## junction between SrTiO3 and BaTiO3 grown on SrTiO3(001)
a dielectric-dependent hybrid + spin-orbit coupling results
hole barrier from the first layer into the second: -0.069 eV
calculated first layer's gap: 3.447 eV
calculated second layer's gap: 3.203 eV
measured: the interface of SrTiO3 with BaTiO3: valence band offset 0 eV (in size)

## junction between KTaO3 and KNb0.25Ta0.75O3 grown on K0.5Na0.5Ta0.5Nb0.5O3(001)
a dielectric-dependent hybrid + spin-orbit coupling results
hole barrier from the first layer into the second: -0.055 eV
calculated first layer's gap: 3.823 eV
calculated second layer's gap: 3.512 eV

## junction between PbHfO3 and LaLu0.25Sc0.75O3 grown on KTaO3(001)
a dielectric-dependent hybrid + spin-orbit coupling results
hole barrier from the first layer into the second: 0.306 eV
calculated first layer's gap: 3.048 eV
calculated second layer's gap: 6.034 eV

## Al0.75Ga0.25N/Al0.375Ga0.625N on AlN(0001)
HSE06 + spin-orbit coupling results
remark: this method failed a lab check: barrier for holes
hole barrier from the first layer into the second: -0.397 eV

## PbZr0.75Sn0.25O3/PbZrO3 on PbZr0.75Sn0.25O3(001)
a dielectric-dependent hybrid + spin-orbit coupling results
hole barrier from the first layer into the second: -0.091 eV
calculated first layer's gap: 3.600 eV
calculated second layer's gap: 3.611 eV

## junction between In0.3125Ga0.6875As0.375Sb0.625 and In0.8125Ga0.1875As0.375Sb0.625 grown on AlSb(110)
HSE06 + spin-orbit coupling results
hole barrier from the first layer into the second: -0.063 eV
calculated first layer's gap: 0.115 eV

## PbHfO3/KNbO3 on KNbO3(001)
a dielectric-dependent hybrid + spin-orbit coupling results
hole barrier from the first layer into the second: 0.704 eV
calculated first layer's gap: 3.058 eV
calculated second layer's gap: 2.889 eV

## AlAs0.125P0.8125Sb0.0625/Ge on GaAs(110)
HSE06 + spin-orbit coupling results
hole barrier from the first layer into the second: -1.326 eV
calculated first layer's gap: 1.815 eV
calculated second layer's gap: 0.711 eV

## junction between Ga0.25In0.75P and Mg0.9375Cd0.0625Se grown on GaAs0.625Sb0.375(110)
HSE06 + spin-orbit coupling results
hole barrier from the first layer into the second: 1.261 eV
calculated first layer's gap: 1.439 eV
calculated second layer's gap: 3.325 eV

## PbSn0.5Ti0.5O3/LaGaO3 on LaGaO3(001)
a dielectric-dependent hybrid + spin-orbit coupling results
hole barrier from the first layer into the second: 1.009 eV
calculated first layer's gap: 3.041 eV
calculated second layer's gap: 5.822 eV

## AgTaO3/PbZr0.25Ti0.75O3 on SrTiO3(001)
a dielectric-dependent hybrid + spin-orbit coupling results
hole barrier from the first layer into the second: -0.577 eV
calculated first layer's gap: 3.285 eV
calculated second layer's gap: 2.437 eV

## junction between Sr0.5Ba0.5HfO3 and CaZrO3 grown on PbZr0.25Hf0.75O3(001)
a dielectric-dependent hybrid + spin-orbit coupling results
hole barrier from the first layer into the second: -0.039 eV
calculated first layer's gap: 5.992 eV
calculated second layer's gap: 5.968 eV

## Ba0.5Sr0.5Zr0.25Hf0.75O3/SrHfO3 on Ba0.5Sr0.5Zr0.25Hf0.75O3(001)
a dielectric-dependent hybrid + spin-orbit coupling results
hole barrier from the first layer into the second: 0.058 eV
calculated first layer's gap: 5.857 eV
calculated second layer's gap: 6.368 eV

## junction between Ba0.5Sr0.5Zr0.25Hf0.75O3 and BiScO3 grown on BiScO3(001)
a dielectric-dependent hybrid + spin-orbit coupling results
hole barrier from the first layer into the second: -1.341 eV
calculated first layer's gap: 5.897 eV
calculated second layer's gap: 3.488 eV

## junction between Ga0.75In0.25P and Mg0.1875Zn0.8125Se grown on Ge(110)
HSE06 + spin-orbit coupling results
hole barrier from the first layer into the second: 0.652 eV
calculated first layer's gap: 1.904 eV
calculated second layer's gap: 2.498 eV

## junction between β-Ga1.75In0.25O3 and β-Al0.25In0.25Ga1.5O3 grown on β-Ga1.75In0.25O3(010)
a dielectric-dependent hybrid + spin-orbit coupling results
remark: this method failed a lab check: barrier for holes
hole barrier from the first layer into the second: -0.042 eV

## junction between Ba0.5Sr0.5Hf0.25Ti0.75O3 and KNbO3 grown on SrTiO3(001)
a dielectric-dependent hybrid + spin-orbit coupling results
hole barrier from the first layer into the second: 0.123 eV
calculated first layer's gap: 3.629 eV
calculated second layer's gap: 2.983 eV

## KNbO3/SrSnO3 on KNbO3(001)
a dielectric-dependent hybrid + spin-orbit coupling results
hole barrier from the first layer into the second: 0.671 eV
calculated first layer's gap: 2.889 eV
calculated second layer's gap: 4.494 eV

## junction between Al0.3125In0.6875As and ZnTe grown on InAs(110)
HSE06 + spin-orbit coupling results
hole barrier from the first layer into the second: 0.070 eV
calculated first layer's gap: 0.647 eV
calculated second layer's gap: 1.990 eV

## junction between Ge and Zn0.9375Mg0.0625S0.1875Se0.8125 grown on Ge(110)
HSE06 + spin-orbit coupling results
hole barrier from the first layer into the second: 1.680 eV
calculated first layer's gap: 0.716 eV
calculated second layer's gap: 2.443 eV

## PbHf0.25Ti0.75O3/KTa0.75Nb0.25O3 on BaHf0.5Ti0.5O3(001)
a dielectric-dependent hybrid + spin-orbit coupling results
hole barrier from the first layer into the second: 0.818 eV
calculated first layer's gap: 2.460 eV
calculated second layer's gap: 3.251 eV

## In0.625Ga0.375P0.875Sb0.125/ZnSe0.75Te0.25 on ZnSe0.75Te0.25(110)
HSE06 + spin-orbit coupling results
hole barrier from the first layer into the second: 0.537 eV
calculated first layer's gap: 1.136 eV
calculated second layer's gap: 1.944 eV

## CaZr0.25Sn0.75O3/SrTiO3 on SrTiO3(001)
a dielectric-dependent hybrid + spin-orbit coupling results
hole barrier from the first layer into the second: -0.982 eV
calculated first layer's gap: 5.956 eV
calculated second layer's gap: 3.447 eV

## junction between Mg0.0625Zn0.9375Se and GaSb0.0625As0.9375 grown on GaSb0.0625As0.9375(110)
HSE06 + spin-orbit coupling results
hole barrier from the first layer into the second: -1.118 eV
calculated first layer's gap: 2.342 eV
calculated second layer's gap: 1.107 eV

## Al0.1875Ga0.8125N/Al0.5625Ga0.4375N on GaN(0001)
HSE06 + spin-orbit coupling results
remark: this method failed a lab check: barrier for holes
hole barrier from the first layer into the second: 0.197 eV

## BaSn0.25Ge0.75O3/La0.5Y0.5ScO3 on La0.5Y0.5ScO3(001)
a dielectric-dependent hybrid + spin-orbit coupling results
hole barrier from the first layer into the second: 0.027 eV
calculated first layer's gap: 1.583 eV
calculated second layer's gap: 6.313 eV

## junction between β-AlGaO3 and β-Al1.5In0.25Ga0.25O3 grown on β-Ga2O3(010)
a dielectric-dependent hybrid + spin-orbit coupling results
remark: this method failed a lab check: barrier for holes
hole barrier from the first layer into the second: 0.197 eV

## junction between β-Ga1.25Al0.75O3 and β-AlGaO3 grown on β-Al0.5Ga1.5O3(001)
a dielectric-dependent hybrid + spin-orbit coupling results
remark: this method failed a lab check: barrier for holes
hole barrier from the first layer into the second: 0.050 eV

## In0.4375Al0.5625P/Zn0.8125Mg0.1875Se on Zn0.8125Mg0.1875Se(110)
HSE06 + spin-orbit coupling results
hole barrier from the first layer into the second: 0.413 eV
calculated first layer's gap: 2.171 eV
calculated second layer's gap: 2.487 eV

## junction between β-In0.5Al1.5O3 and β-AlGaO3 grown on β-Ga2O3(−201)
a dielectric-dependent hybrid + spin-orbit coupling results
remark: this method failed a lab check: barrier for holes
hole barrier from the first layer into the second: 0.129 eV

## KNbO3/KNb0.5Sb0.5O3 on KNb0.5Sb0.5O3(001)
a dielectric-dependent hybrid + spin-orbit coupling results
hole barrier from the first layer into the second: 0.444 eV
calculated first layer's gap: 2.909 eV
calculated second layer's gap: 4.527 eV

## junction between Ga0.625Al0.375N and Ga0.75In0.25N grown on ZnO(0001)
HSE06 + spin-orbit coupling results
remark: this method failed a lab check: barrier for holes
hole barrier from the first layer into the second: -0.358 eV